Simulation summary

Calculations on the reaction Ru(CH3C(O)CC(CH3)O)(acac)* → Ru(acac)* + CH3C(O)CC(CH3)O* on Ru/Si-terminated CsCl-type RuSi(110) (acac: acetylacetonate) with rev-vdW-DF2 (remark: this method puts whole depositions too far uphill) yield a reaction energy (each species adsorbed separately) of 0.12 eV.